Computed values

Q: What does r2SCAN+rVV10 give for the reaction Ge-H* + MoOCl4 → Ge-MoOCl3* + HCl on Si0.5Ge0.5(100) surface in which each Si–Ge dimer has OH on Si and H on Ge, with the OH alternating between the two sides of the row (1.22 nm² supercell) (remark: one random arrangement of the alloy)?
A: The H–Cl separation at the saddle point for the bond that forms is 1.67 Å, the Mo–Ge separation at the saddle point for the bond that forms is 2.82 Å, the dTS(Ge–H) of the bond cleaved in the reaction is 1.77 Å and the lower bound on the imaginary frequency of the transition state is 353 cm-1.